| Formula | Space group | Case | Method | Remark | Result |
|---|---|---|---|---|---|
| LaSO | Cmce | -0.75% equibiaxial strain in (001) | HSE06@PBE | - | calculated smallest direct gap 3.159 eV |
| InGaTe2 | I222 | - | DFT (PBE) | without LO-TO splitting | highest zone-center phonon frequency 195 cm-1 |